alpha-sodium metavanadate | PBEsol | formation energy per atom -2.3 eV per atom [experiment: formation enthalpy -1147 kJ/mol (monoclinic, 298 K)]
vanadium telluride (V7Te10) [C2/m, No. 12] | r²SCAN+rVV10 | formation energy per atom -0.6 eV per atom
lithium aluminum boride (LiAlB8) [Pmn21, No. 31] | r²SCAN | formation energy per atom -0.1 eV per atom
NaCr4Ru(CO)20(C2HNF2)3(CN)F2 [P1] | r²SCAN+rVV10 | formation energy per atom -0.7 eV per atom
LuSc22MoSe24S24 [P1] | HSEsol | formation energy per atom -1.7 eV per atom
titanium tungsten carbide (TiWC2) [P63/mmc, No. 194] | r²SCAN | formation energy per atom -0.4 eV per atom
InRa2Sb2F [P42/mcm, No. 132] | r²SCAN | formation energy per atom -1.7 eV per atom
AgF (silver fluoride) [P63/mmc, No. 194] | r²SCAN | formation energy per atom -1.1 eV per atom [experiment: AgF (Fm-3m): formation enthalpy -204.7 kJ/mol, or -1.0608 eV/atom]
Zn9InC10N20 [P1, No. 1], nonmagnetic calculation | r²SCAN | formation energy per atom -0.1 eV per atom
PtBr2F2 [Cmmm, No. 65] | rev-vdW-DF2 | formation energy per atom -0.9 eV per atom
hafnium iron silicide (HfFe2Si2) [I4/mmm, No. 139] | r²SCAN | formation energy per atom -0.5 eV per atom
cerium promethium nitride (CePmN2) [R-3m, No. 166] | r²SCAN | formation energy per atom -1.7 eV per atom
CdSr3B8S16 [P222, No. 16] | r²SCAN | formation energy per atom -0.9 eV per atom
niobium sulfide (Nb2S) [Fmm2, No. 42] | r²SCAN+D4 | formation energy per atom -0.8 eV per atom
BeZnSi2N4 [P21, No. 4] | r²SCAN | formation energy per atom -1.1 eV per atom
Ni5Ge3 [R-3m] | r²SCAN | formation energy per atom -0.1 eV per atom